BLYP gives ScAg8Zn4 [C2/m] a DOS within ~0.4 eV of EF of 0.456 states/eV per atom.
DFT (r2SCAN) predicts that ordered GaAs0.8Sb0.2 [I-4m2] has a CBM effective mass of 0.04 mₑ.
HISS gives the neutral palladium self-interstitial (Pd_i) in Ba2Pd3AuSn4 [P-4m2] (30-atom supercell) a DOS within ~0.4 eV of EF of 0.393 states/eV per atom.
DFT-PBEsol predicts that the (11-20) face of Zr2S3 [R-3] (12.3 Å thick layer) has a vacuum work function of 4.61 eV.
hybrid DFT (HSE06) predicts that the (10-10) face of Ra2SrPo3 [P-3m1] (4.4 Å thick layer) has a calculated lowest direct bandgap of 0.652 eV.
optB88-vdW predicts that In substituting for Mg in CaMgCu [P21/c] (1 in 8) (remark: doubtful: it includes the strain energy of another functional's geometry) has a ΔE_sub of -0.52 eV.
DFT (LDA) predicts that a neutral carbon monovacancy (VC) (site 1 of 2) in Zr6C3O2 [C2/m] (relative to the pure elements, supercell of 33 atoms) (remark: doubtful: it includes the strain energy of another functional's geometry) has a ΔEf of 2.92 eV.
DFT-PBEsol gives Pb2HgS3 [C2/m] a CBM effective mass of 0.20 mₑ.
hybrid DFT (HSE06) predicts that the (11-20) face of PbSnTe2 [R3m] (4.4 Å thick layer) has a surface energy per unit area of 0.21 J/m^2.
DFT-PBEsol predicts that HfTi2Ru2NiGa2Al [Amm2] has a DOS within ~0.4 eV of EF of 0.614 states/eV per atom and an enthalpy of mixing ΔH_mix from the Amm2 end members Ti3Ru2NiGa2Al and Hf3Ru2NiGa2Al of 13.27 meV per atom.
hybrid DFT (HSE06) gives the (11-20) face of MgLaPt4Al2 [R-3m] (4.3 Å thick layer) a calculated band gap of 0.00 eV.
PET-OMAD-S (machine-learned potential) predicts that CaY3Zr2N6 [C2/m] has an average volume per atom of 13.3 Å^3/atom.
DFT-PBEsol gives a nickel-on-iridium substitution (NiIr) in CsBaIrH6 [F-43m] (1/8 substitution) a total spin moment per cell of 1 μB and a maximum spin magnetic moment on a single atom of 0.268 μB.
BEEF-vdW gives MgCoCuO3 [Pmn2_1] (remark: doubtful: it includes the strain energy of another functional's geometry) an enthalpy of mixing ΔH_mix from the Pmmn end members MgCu2O3 and MgCo2O3 of 12.35 meV per atom.
DFT (r2SCAN) gives BaTeI [Immm] a hole conductivity effective mass (directional harmonic mean) of 1.331 mₑ.
CHGNet 0.3.0 (machine-learned potential) gives Ca3Nb2O8 [C2/m] a highest phonon frequency at q = 0 for the cell used in the calculation of 818.6 cm^-1.